DFT results

r²SCAN with HSE06 band edges gives a Ru-on-C substitution (Ru_C) in 4H-SiC (space group P63mc, #186) (Wyckoff 2a site with 4 Si neighbours, mean distance 1.89 Å, chemical potentials set to the elemental phases) (remark: not converged with the cell's size; not checked against measurements) a midgap formation energy of 5.18 eV and a favored charge state for the Fermi level at the gap center of 0.00 e.